Calculated properties

[transition-state theory on optB88-vdW//r2SCAN+rVV10] a-SiO2 (4.1 OH/nm²), reaction [C2H3O2]* + Ru(dmbd)(CO)3 → [C2H3O2]Ru(dmbd)(CO)2* + CO (Ru(dmbd)(CO)3 = tricarbonyl(2,3-dimethylbutadiene)ruthenium) at a full inhibitor layer of acetic acid (bound by AcOH + OH* → C2H3O2* + H2O; 3.4 per nm²), less one molecule per cell,, 1.45 nm² periodic slab, gas held at 10 Pa (remark: not checked against measurements; one patch of a glass that a learned potential made; the slab has a lower form; with estimated vibrations): Ea,des of the gaseous product at 250 °C (Arrhenius) = 0.23 eV, log10 k_des (k_des in s⁻¹) for the gaseous product at 250 °C = 10.6